| Compound | System | Theory | Remark | (+2/+1) charge transition level above the a-Al2O3 VBM [eV] |
|---|---|---|---|---|
| an O vacancy with added 2 H near the interface of amorphous Al2O3 on amorphous SiO2 | 1.2 Å into the amorphous Al2O3 from interface 1 | HISS | one site in one model; a metastable level in HSE06; the defect moves or rebonds away from this site; the same calculation in HSE06 missed its lab check | 5.79 |